DFT results

## Ba3FeO4 (space group R-3c), gallium incorporated on the iron sublattice, 1-in-4 replacement
r2SCAN+rVV10 results
max. atomic spin moment ms: 3.218 μ_B

## Ba2ZrMnO6 (space group Fm-3m)
mBJ results
remark: not the ground state
max. atomic spin moment ms: 2.545 μ_B

## (001) TaTi2O6 surface (space group P4_2/mnm), slab thickness = 8.9 Å
PBEsol+SOC results
max. atomic spin moment ms: 0.522 μ_B
largest orbital moment magnitude on any atom: 0.010 μ_B

## (11-20) CePdP surface (space group P6_3/mmc), slab thickness = 4.1 Å
r2SCAN meta-GGA results
max. atomic spin moment ms: 0.932 μ_B